First-principles data

| compound | symmetry | case | method | remark | substitution energy E_sub [eV] |
|---|---|---|---|---|---|
| tetragonal TaMoN (tantalum molybdenum nitride) | P4/nmm | scandium on the tantalum site, 1 out of 8 | r2SCAN-L | doubtful: it includes the strain energy of another functional's geometry | -1.72 |
| tetragonal Ti₅Te₄ (titanium telluride) | I4/m | gadolinium on the titanium site (12-fold site), 1 out of 15 | HSE | doubtful: it includes the strain energy of another functional's geometry | 0.34 |
| L21 AlCu₂Ti | - | gold on the aluminum site, 1 out of 8 | GGA-PBEsol | - | 0.17 |
| orthorhombic intermetallic SrMg₂Sn₂ | Cmme | germanium on the tin site (4-fold site), 1 out of 12 | PET-OMAD-S (machine-learned potential) | - | 0.18 |
| rhombohedral Cs₃TeO₃F₃ | R3 | sulfur on the oxygen site, 1 out of 9 | GGA-PBEsol | - | 1.92 |
| ZrCoNiSn | F-43m | Pd substituting for Co, 1 in 8 | GGA-PBEsol | - | -0.67 |
| AgGaSTe | Cc | In substituting for Ga, 1 in 8 | r2SCAN+SOC | doubtful: it includes the strain energy of another functional's geometry | 0.05 |
| cubic intermetallic TaW₇ | Pm3̄ | hafnium on the tantalum site, 1 out of 8 | PET-OMat-S (machine-learned potential) | - | 0.65 |